Calculated properties

KHTeO₃ (space group P1̄) / HSEsol / computed smallest direct gap 4.714 eV
In6AlGaAs8 (space group Amm2), on the lattice of In6AlGaSb8 / B1WC / computed smallest direct gap 0.368 eV
zinc selenogallate (space group Fd3̄m), -4.5% uniaxial deformation along [110], cell otherwise fixed / N12 / energy relative to the unstrained cell 18.78 meV/atom / uniaxial stress, positive in tension -6.064 GPa
BiGaSO₆ (space group P312) / DFT-LDA / computed smallest direct gap 2.431 eV